First-principles data

Within TPSS, ordered Cd0.5Hg0.5O (R-3m, No. 166) is found to have a calculated band gap of 0.53 eV.

Within HSE06, a fluorine substitutional on oxygen (site 2 of 2) in In2CrAlO6 (R3, No. 146) (F doping level: 16.7%) is found to have a calculated widest gap near the Fermi level of 1.295 eV, a calculated gap between filled and empty levels of 1.141 eV, a net spin moment of the cell of 4 μB and a largest spin moment on one atom of 3.271 μB.

Within r2SCAN-L, Mo3Si4C7 (R3m, No. 160) is found to have a density of states within about 0.4 eV of the Fermi level of 0.364 states/eV per atom.

Mg2SnSiAs4 (I-4, No. 82) was studied in LDA, where its mean electron effective mass equals 0.10 m_e.

Within r2SCAN, YMnFeSi2 (I-4m2) (remark: doubtful: it includes the strain energy of another functional's geometry) is found to have a formation energy of -0.60 eV/atom.

Within PET-MAD-S 1.6 (machine-learned potential), Pt3S2Se2Te2 (C2/m, No. 12) (remark: doubtful: it relaxed to a cell whose proportions differ from the given one's by over 8%) is found to have a bulk modulus of 30 GPa.

Within r2SCAN, CaMoO4 (P2/c) (remark: doubtful) is found to have a hole mass (harmonic mean over directions) of 1.980 m_e.

Within HSE06, the (100) surface of SrCaTi2O6 (I-42m) (10.8 Å film) is found to have an ionization energy of 7.24 eV.

Within optPBE-vdW, a cobalt substitutional on manganese in Sc2MnRh5B2 (P4/mbm, No. 127) (site fraction 1/4) (remark: not the ground state) is found to have a density of states within about 0.4 eV of the Fermi level of 0.497 states/eV per atom, a spin polarisation near the Fermi level of 9.73 %, a net spin moment of the cell of 14.59 μB and a largest spin moment on one atom of 3.658 μB.

Within PBEsol, the (10-11) surface plane of YAgSSe (R-3m, No. 166) (11.2 Å thick film) is found to have a surface energy of 0.80 J/m2.

W8Ru6CoNi (Cmmm, No. 65) was studied in vdW-DF2 (remark: doubtful: it includes the strain energy of another functional's geometry), where its energy of mixing from W4Ru3Co and W4Ru3Ni in the I4/mmm structure equals 0.437 meV/atom.

Within HSE06, a zinc substitutional on gallium in Au5Ga2Ge2 (C2/m, No. 12) (site fraction 1/6) is found to have a density of states within about 0.4 eV of the Fermi level of 0.293 states/eV per atom.

Within HSE06, an indium substitutional on silicon in YAu2Si2 (I4/mmm, No. 139) (site fraction 1/10) is found to have a density of states within about 0.4 eV of the Fermi level of 0.221 states/eV per atom.

Within PBEsol, InScAl2O6 (Cm) is found to have a hole mass (harmonic mean over directions) of 2.627 m_e.

Within PBEsol, the (100) surface of Zr8Au (I4/mmm) (4.8 Å film) is found to have a density of states within about 0.2 eV of the Fermi level of 1.731 states/eV per atom.

The (101) surface plane of NbSn2 (I4/mcm, No. 140) (4.3 Å thick film) was studied in PBEsol, where its surface energy equals 1.07 J/m2.